Simulation summary

[DFT-HSE06] InGaZnO4 (#10), oxygen divacancy, no cation disorder, O site with first shell of 3 In + 1 Zn at mean distance 2.12 Å and O site with first shell of 3 In + 1 Zn at mean distance 2.12 Å, net spin moment 1 μB in charge state +1 and 0 μB in charge state 0, charge state 0 being a metastable configuration (remark: one charge is never the lowest (negative U)): generalised configuration coordinate offset ΔQ between the +1 and 0 charge states = 7.30 amu^½ Å, ΔR_max between charge states +1 and 0 = 0.52 Å
[HISS] monoclinic ZrO2 (P21/c), Co on Zr's site, net spin 4 μB at charge +1 and 5 μB at charge 0 (remark: the same atoms are lower as another defect; the spin is unsure): generalised configuration coordinate offset ΔQ between the +1 and 0 charge states = 2.76 amu^½ Å, ΔR_max between charge states +1 and 0 = 0.25 Å
[DD-r²SCAN] zinc-blende GaP (F-43m), O on P's site, net spin 1 μB at charge 0 and 0 μB at charge -1: generalised configuration coordinate offset ΔQ between the 0 and -1 charge states = 8.55 amu^½ Å, ΔR_max between charge states 0 and -1 = 0.75 Å
[DFT-HSE06] interstitial oxygen near the interface between amorphous HfO2 and the underlying amorphous In3GaZn2O8, 1.8 Å into the amorphous In3GaZn2O8 from interface 1, bonded to 1 Hf + 1 In + 1 O at charge +2, bonded to 2 Hf + 1 Zn at charge -2 (remark: one site in one model; the glass itself may hold the carrier; its depth differs with its charge; this method missed its lab check; includes rebonding): mass-weighted structural difference between the equilibrium geometries in charge states 0 and -2 = 18.6 amu^½ Å
[DFT-HSE06] a regular Si-Si bond near the interface of SiO2 on Si(001) (model 2), 1.9 Å into the Si from interface 1, at a site bonded to 2 O + 2 Si (remark: one site in one model; one charge is only metastable; this method missed its lab check; includes rebonding): mass-weighted structural difference between the equilibrium geometries in charge states +2 and 0 = 13.3 amu^½ Å
[DFT-HSE06] interstitial hydrogen close to the interface of m-HfO2(001) with amorphous SiO2, 0.5 Å from interface 1 in a-SiO2, bonded to 1 O for q = +1 and to 2 Hf for q = -1 (remark: one site in one model; its depth differs with its charge; this method missed its lab check; includes rebonding): mass-weighted structural difference between the equilibrium geometries in charge states +1 and -1 = 8.0 amu^½ Å
[DFT-HSE06] oxygen vacancy near the a-SiO2/a-InGaZnO4 interface (model 2), distance to interface 1 = 0.5 Å, in a-InGaZnO4, nearest neighbors 1 × In, 1 × Si, 1 × Zn (remark: one site in one model; one charge is only metastable; the glass itself may hold the carrier; includes a wider rearrangement of the stack; not converged with the cell's size; a lower structure may be missing; this method missed its lab check; includes rebonding): mass-weighted structural difference between the equilibrium geometries in charge states +2 and 0 = 13.8 amu^½ Å
[DFT-HSE06] wurtzite GaN (P63mc), Pt on Ga's site, net spin 1 μB at charge +2 and 2 μB at charge +1: generalised configuration coordinate offset ΔQ between the +2 and +1 charge states = 1.78 amu^½ Å, ΔR_max between charge states +2 and +1 = 0.13 Å
[DFT-HSE06] monoclinic HfO2, pair made of zirconium on the hafnium site and the oxygen vacancy, 4-fold Hf-coordinated O site, mean distance 2.20 Å, total magnetic moment 1 μB for q = -1 and 0 μB for q = -2 (remark: the spin is unsure): generalised configuration coordinate offset ΔQ between the -1 and -2 charge states = 1.92 amu^½ Å, ΔR_max between charge states -1 and -2 = 0.09 Å
[DD-r²SCAN] quartz (SiO2) (#154), pair made of arsenic on the silicon site and the oxygen vacancy, N↑ − N↓ equivalent to 1 μB at q = 0 and 0 μB at q = -1: generalised configuration coordinate offset ΔQ between the 0 and -1 charge states = 5.53 amu^½ Å, ΔR_max between charge states 0 and -1 = 0.53 Å
[HISS] 4H-SiC, rhenium on the silicon site, at the k site of Si, total magnetic moment 2 μ_B for q = +1 and 1 μ_B for q = 0: generalised configuration coordinate offset ΔQ between the +1 and 0 charge states = 1.19 amu^½ Å, ΔR_max between charge states +1 and 0 = 0.07 Å
[DD-r²SCAN] zinc-blende Si0.5Ge0.5, nickel on the silicon site, chemically ordered alloy, total spin moment of 1 μ_B in the -1 charge state and 2 μ_B in the -2 charge state (remark: the spin is unsure): generalised configuration coordinate offset ΔQ between the -1 and -2 charge states = 2.00 amu^½ Å, ΔR_max between charge states -1 and -2 = 0.08 Å